First-principles data

According to r2SCAN+D4, Ca₃BBiO₃ (space group #194) (on the lattice of Ca3BSbO3) has a lowest optical phonon at the zone centre (negative if imaginary) of 58.73 cm⁻¹, a mean electronic relative permittivity of 5.373, a long-wavelength refractive index (mean over directions) of 2.318 and a birefringence (extraordinary less ordinary index) of -0.141.

At the PBEsol level, RuZn₂Al₆ (space group #189) shows a formation energy of -0.19 eV per atom.

At the PBEsol level, Pd₄Ni (space group #12) shows a theoretical band gap of 0.00 eV.

At the BEEF-vdW level, TiNbMoCo (space group F-43m) shows a lowest optical phonon at the zone centre (negative if imaginary) of 197.9 cm⁻¹.

At the HSE06 level, Ti₃Rh (space group #225) (remark: not the ground state) shows a lowest optical phonon at the zone centre (negative if imaginary) of 179.7 cm⁻¹.

According to PET-OMat-S (machine-learned potential), HfMoGe₄ (space group #12) (on the lattice of NbMoGe4) (remark: without LO-TO splitting) has a highest zone-center phonon frequency of 228 cm⁻¹.

According to PBEsol, Au₂CdSnS₃Te (space group #8) has a formation energy of -0.18 eV per atom.

At the r²SCAN level, RhCu (space group #141) shows a resistivity from phonons at 300 K (in the basal plane) of 20.36 μΩ cm, a resistivity from phonons at 300 K (along c) of 34.19 μΩ cm, an electron-phonon coupling constant λ of 0.299 and an electrons' mean free path at 300 K of 5.262 nm.

According to r²SCAN, AuBe5-type ZrNi₅ has a lowest optical phonon at the zone centre (negative if imaginary) of 105.4 cm⁻¹.

According to r²SCAN, Ra2YMoO6 (space group Fm-3m) (+1.5% biaxial strain in the (001) plane) has a density of 7.829 g/cm³, a mean distance to the nearest neighbour of 2.214 Å, a shortest distance from Ra to its first shell of neighbours of 3.010 Å, a longest distance from Ra to its first shell of neighbours of 3.044 Å and a strain normal to the (001) plane of -0.842 %.

At the PBEsol level, LiNa₃I₄ (space group #121) shows a static dielectric constant of 4.5.

At the PBEsol level, LaMg₆Al₂ (space group #123) shows a lowest optical phonon at the zone centre (negative if imaginary) of 93.79 cm⁻¹.

According to MACE-MPA-0 (machine-learned potential), Zr₅WC₃ (space group #156) (remark: without LO-TO splitting) has a highest zone-center phonon frequency of 485 cm⁻¹.

At the mBEEF level, Rb₂NaBeF₆ (space group #225) shows a formation energy of -2.74 eV per atom.

At the PBEsol level, In₅As₃SO₂ (space group #25) (-1.6% uniaxial strain along [100]) shows a theoretical band gap of 0.00 eV.

At the PBEsol level, Li₂GeSe₂Te (space group #44) (+3% biaxial strain in the (001) plane) (remark: without LO-TO splitting) shows a highest zone-center phonon frequency of 365 cm⁻¹.

At the GFN1-xTB (tight binding) level, Si₃C₂ (space group #8) (-0.8% biaxial strain in the (001) plane) shows a volume of 12.8 Å³ per atom.

At the HSE06 level, AuAg₄In (space group #6) shows a volume of 18.4 Å³ per atom.

According to r2SCAN+D3(BJ), Ga₂Te₂S₃ (space group #12) has a density of 4.515 g/cm³, a mean distance to the nearest neighbour of 2.455 Å, a lattice constant a of 13.03 Å, a lattice constant b of 3.760 Å, a lattice constant c of 9.036 Å and a β of the conventional cell of 125.4 °.

According to LDA, Hf2TiSe6 (space group R-3) has a density of states within about 0.2 eV of the Fermi level of 0.213 states/eV per atom.

According to PBEsol, TaAu3 (space group P4/mmm) has a resistivity at 300 K of 10.7 μΩ cm.

At the HSE06 level, Cu2MnZrS4 (space group Fmm2) shows a volume of 20.9 Å³ per atom.

At the r²SCAN level, ScIn2AlN4 (space group Cmmm) (-3% uniaxial strain along [001]) shows an energy relative to the unstrained cell of 11.64 meV/atom and a uniaxial stress, positive in tension of -11.03 GPa.

At the MACE-MPA-0 (machine-learned potential) level, Mg2LiTlSe4 (space group Cm) shows a bulk modulus of 32 GPa.